DFT results

HfO2 (Pca2₁) doped with Ti at 6.25% of the cation sublattice, single-domain (001) epitaxial film at -1% in-plane biaxial strain, single Hf30Ti2O64 SQS, 1 ∥ long axis, 3 ∥ polarization defined relative to the fluorite phase by r2SCAN+rVV10 (remark: not checked against measurements) -> piezoelectric strain coefficient d33,f of a clamped thin film, normal to the film plane -2.72 pm/V
Pca2₁ ZrO2 with La on 6.25% and Ta on 6.25% of the cation sites, (001) film, in-plane biaxial strain 0%, a single quasi-random Zr28La2Ta2O64 configuration by r2SCAN+rVV10 -> O effective coordination number 3.3, mean interatomic distance from O to its bonded neighbors 2.144 Å
O(2×1)/Mo(110) with threefold-hollow adsorption at θ_O = 0.5, C atom (in C2H6N; bonded to 3 H and N; C-N 1.46 Å) of reacted Ta(NMe2)5 (split into C8H24N4Ta (on Mo and O) and C2H6N (on Mo)), adsorbate coverage of 0.89 per nm² by PBEsol ΔSCF on r2SCAN+rVV10 geometries (remark: not checked against measurements; other products may be lower) -> ΔE_B(C 1s) relative to C bound to 3 H and N in PDMAT vapor, vacuum-referenced by adding the adsorbate-free surface's work function -0.17 eV
gas-phase reaction AlEt3 → AlHEt2 + C2H4 by PBE0-D3(BJ) -> magnitude of the imaginary frequency at the transition state 614 cm-1, d_TS(C-H), breaking bond 1.760 Å, d_TS(Al-C), breaking bond 2.155 Å, Al-H distance of the forming bond at the TS 1.671 Å
wurtzite Ga0.75Sc0.25N with compensating vacancies on 2.08% of the cation sites and compensating vacancies on 2.08% of the N sites, stress-free, one quasi-random Ga35Sc12N47 cell by r2SCAN (remark: not checked against measurements) -> kt2 (electromechanical coupling) 5.7 %
the Σ9 (221)[1-10] symmetric tilt grain boundary in fluorite CoSi2 by PBEsol + Landauer transport (remark: the same calculation in r2SCAN missed its lab check on pure metals' clean boundaries) -> specific resistance 1.88 fΩ m², mean reflection coefficient for electrons 60.7 %, Landauer conductance divided by cross-sectional area 0.3223 ×10¹⁵ S/m²
a-C:H with 36 at.% H (modeled as C96H54), one NO molecule, most stable site in a single supercell, center 2.25 Å from the nearest unperturbed host atom, shortest guest–host distance d(O–H) = 2.31 Å by r2SCAN+rVV10 (remark: not checked against measurements; the glass is a bond-switching model; the search can miss sites where the gas takes an electron or reacts) -> E(host + dissolved gas) − E(host) − E(free gas) -0.34 eV, E_sol(with ZPE) − E_sol(without ZPE) 0.03 eV
O substitutional at the Se site of freestanding single-layer 2H-MoSe2 by r2SCAN+rVV10 -> equilibrium charge state at midgap 0.00 e
Ir(cyclo[C(CHCH3)CHCHCHCH])(cod) adsorbed on Ir(211), cod: 1,5-cyclooctadiene by rev-vdW-DF2 (remark: this method missed its lab check) -> formation energy with Ir(s), CH4(g) and H2(g) as reference states 10.87 eV
an isolated pair of neutral Fe and Ni atoms, lowest electronic state found, the interaction energy over the bare nuclei's repulsion by scalar-relativistic r2SCAN (remark: not checked against measurements) -> φ(r = 0.25 Å) 0.186, φ(r = 0.3 Å) 0.144, φ(r = 0.35 Å) 0.115, φ(r = 0.4 Å) 0.0925, φ(r = 0.45 Å) 0.0713, φ(r = 0.5 Å) 0.0551
adsorbate-free Ru (0001) facet, Cl atom (in Cl2Si; bonded to Si) of reacted SiHCl3 (split into Cl2Si (on Ru), H (on Ru) and Cl (on Ru)), adsorbate coverage of 0.99 per nm² by RPBE ΔSCF on r2SCAN+rVV10 geometries (remark: its lab check passed, but had no case like this; other products may be lower) -> BE(Cl 2p3/2) relative to the Fermi edge with single-line experimental calibration 198.88 eV
Cu(100) with a terrace H density of 1.0 per nm², etch step *Cu + *H → CuH(g) (the Cu is an adatom, and takes H from the terrace), 1.01 nm² slab cell by r2SCAN+rVV10 (remark: not checked against measurements; a higher saddle may lie on the way) -> ΔE‡ 0.22 eV, barrier for the reverse step, starting from the adsorbed products 0.08 eV, overall activation barrier including product desorption (maximum energy increase from any state to a subsequent one) 3.17 eV
amorphous InGaZnO4 of low density (5.53 g/cm³), Zn atom (bonded to 5 O at 1.95 to 2.20 Å), defect-free, quenched sample 5 by HSE06 on r2SCAN geometries (remark: such values missed their lab check; a learned potential made the glass) -> C_Q(⁶⁷Zn) -23.5 MHz
near-interfacial (V_O + NH) defect in a-SiO2/a-InGaZnO4 heterostructure model 2, d_int = 6.6 Å (in a-InGaZnO4, from interface #1) by HSE06 (remark: one site in one model; the passivant doesn't stay bonded at the defect; this method missed its lab check) -> A_iso(14N) of the atom with the highest spin population, q = +1 28.8 MHz
the gas-phase ion-pair formation e⁻ + InH2F → InHF⁺ + H⁻ + e⁻ by ωB97M-V//ωB97X-D3(BJ) (remark: not checked against measurements) -> thermochemical threshold E_th(0 K) 9.86 eV
one Bi atom on a substrate-free 1T-PtS2 single layer with an isolated S vacancy in the upper atomic plane of S by HSE06+rVV10 on r2SCAN+rVV10 geometries (remark: the same calculation in r2SCAN+rVV10 missed its lab check; may not be converged) -> E_bind at the most favourable binding site, free-atom reference, positive when bound 3.59 eV, penetration transition-state energy vs. free atom -0.30 eV, energy at the most stable site relative to an adatom on the pristine sheet -2.70 eV, energy relative to an adatom on the pristine sheet at the transition state for passing through 0.60 eV
B4 ZnO, silver dopant on a zinc site, charge -1, atom: O with 3 Zn at 1.91 to 1.92 Å and 1 Ag at 2.30 Å, 2.3 Å from the defect by HSE06 ΔSCF on r2SCAN geometries (remark: such values missed their lab check) -> O 1s XPS chemical shift relative to the defect-free host -1.09 eV
bare Pt(111), reaction MoO2Cl2 → MoO2Cl* + Cl* at a full inhibitor layer of 3-hexyne (bound by hexyne → C6H9* + ½ H2; 3.0 per nm²), 1.67 nm² cell, gas at 10 Pa by transition-state theory on r2SCAN+rVV10 (remark: not checked against measurements; an unconfirmed saddle; the product can fall back, so it assumes a further step that takes 1 s; with estimated vibrations) -> log10 of the net rate per site in s⁻¹ at 250 °C, for this reaction in the absence of competing ones -22.6, log10 of the net rate per site in s⁻¹ at 400 °C, for this reaction in the absence of competing ones -20.5, log10 of the net rate per site in s⁻¹ at 550 °C, for this reaction in the absence of competing ones -19.1
monoclinic ZrO2 (P21/c), C on O's site next to F on O's site, in its lowest form at each charge by r2SCAN (remark: not checked against measurements) -> relaxation volume (charge state -1, electron reservoir at the VBM) 8.9 Å³, relaxation volume in charge state -1 with the Fermi level at the conduction band minimum 8.8 Å³, gradient of formation energy against tensile biaxial strain, (001) plane, charge -1, p-type limit (E_F at VBM) -121 meV/%, strain derivative of the defect formation energy under uniaxial tension along [100], charge state -1, Fermi level at the VBM -103 meV/%
amorphous TiO2 film surface with an areal OH density of 4.1/nm², aniline adsorbed, in-plane cell area 1.46 nm² by transition-state theory on optB88-vdW//r2SCAN+rVV10 (remark: not checked against measurements; one patch of a glass that a learned potential made) -> Arrhenius activation energy E_a,des for desorption of the intact molecule, T = 250 °C 1.23 eV, log10 k_des (k_des in s⁻¹) for desorption of the intact molecule at 150 °C 3.3, log10 k_des (k_des in s⁻¹) for desorption of the intact molecule at 250 °C 6.1, log10 k_des (k_des in s⁻¹) for desorption of the intact molecule at 350 °C 8.0, log10 k_des (k_des in s⁻¹) for desorption of the intact molecule at 450 °C 9.3
unimolecular decomposition of ZrF3Cl(g) to ZrF2Cl(g) and F(g) by PBE0-D3(BJ)//ωB97X-D3(BJ) (remark: not checked against measurements) -> BDE at 0 K 6.50 eV
bilayer of WSSe (Se-W-S from the bottom) on MoSSe (S-Mo-Se from the bottom) with its upper layer shifted 1/6 of the cell's long diagonal from AbA AbA stacking, sites lettered from the bottom, anions in capitals, strained to a common lattice, AbA BcB is at 1/3 by r2SCAN+rVV10 (remark: not checked against measurements) -> energy measured from that of the AbA BcB registry 38.76 meV per unit cell, interlayer spacing d (between the facing atomic planes) 3.642 Å, ΔV (top vacuum − bottom vacuum) 39.6 mV
an isolated pair of neutral Sn and Tl atoms, lowest electronic state found, relative to the separate atoms by scalar-relativistic r2SCAN (remark: not checked against measurements) -> interaction energy at a separation of 0.9 Å 543.8 eV, interaction energy at a separation of 1 Å 347.3 eV, interaction energy at a separation of 1.1 Å 224.0 eV
beta-Si3N4 (P6_3/m, hexagonal), manganese dopant on a silicon site, charge +1, spin 1, about Cs symmetry, nucleus: N with 1 Mn at 1.77 Å and 2 Si at 1.77 Å, 1.77 Å from the atom with the most spin by HSE06 -> p-projected spin magnetization within the atom's PAW sphere -0.016 electrons
gaseous Al(EtCp), name: (ethylcyclopentadienyl)aluminium by PBE0-D3(BJ)//ωB97X-D3(BJ) (remark: not checked against measurements) -> vertical IE 7.64 eV, IP_ad 7.27 eV
protonolysis reaction SiH(CH3)3(g) + N2H4(g) → Si(CH3)3(NHNH2)(g) + H2(g) by ωB97M-V//ωB97X-D3(BJ) -> enthalpy change from reactants to products at 298 K -50.7 kJ/mol, ΔG_rxn (100 °C, 1 bar) -40.1 kJ/mol, ΔG_rxn (200 °C, 1 bar) -37.7 kJ/mol, ΔG_rxn (300 °C, 1 bar) -35.6 kJ/mol, ΔG_rxn (400 °C, 1 bar) -33.8 kJ/mol
hcp Co, tantalum-vacancy complex, at the energy minimum of the migration path by PBEsol (remark: a rival form or path lies close; the same calculation in RPBE missed its lab check) -> algebraically smallest eigenvalue of P_ij, the elastic dipole tensor (positive if the crystal expands) -0.8 eV, second-largest principal component of the elastic dipole tensor (positive if the defect expands the lattice) 1.0 eV, largest eigenvalue of the defect force-dipole tensor (positive when the defect expands the lattice) 5.5 eV
Rh(CH3CH(CH2)CH3) bound to the mixed Al–Rh termination of RhAl(110) by rev-vdW-DF2 (remark: this method missed its lab check) -> formation energy with Rh(s), CH4(g) and H2(g) as reference states 2.88 eV
TiO2 in the rutile structure with Sc on 2 of the Ti sites and 1 O site left vacant in 8 formula units, lowest-energy configuration found, (001) film under 0% biaxial strain, space group Imm2, ideal rutile axes with a ≤ b by r2SCAN+rVV10 (remark: not checked against measurements) -> lattice parameter a 4.640 Å, cell parameter along the b axis 4.640 Å, c-axis length 3.057 Å, volume per formula unit 32.84 Å³, maximum angular distortion of the unit cell from 90° 3.5 deg
reactant-side complex (gas-phase silylation, InF3 + Si2H6 → In(SiH3)F2 + SiH3F), multiplicity = 1 by ωB97X-D3(BJ) -> separation of the silicon and fluorine atoms between which the reaction forms a bond 2.93 Å, Si-F Mayer bond order (bond formed by the reaction) 0.04
fcc Rh symmetric tilt Σ5 (210)/[001] GB with Ti solute, solute on the Rh site 1.1 Å away from the interface plane, boundary area of 0.81 nm² per solute atom by r2SCAN (remark: this method missed its lab check) -> E_seg vs. substitutional solute in bulk Rh (E_seg < 0: segregation favored) -0.04 eV
CuAl2 (I4/mcm), free-standing 0.5 nm thick (100) film, 5 atomic layers, both faces Al-terminated and cut 1.09 Å above the next Al layer, 300 K, current along [001] by r2SCAN (remark: not checked against measurements) -> ballistic conductance per unit width G/W 9.20 G₀/nm, Sharvin conductance per unit area 1.43 ×10¹⁵ S/m², area-normalized ballistic conductance relative to bulk 1.28, bulk-normalized conductivity (CRTA, same τ as bulk) 1.15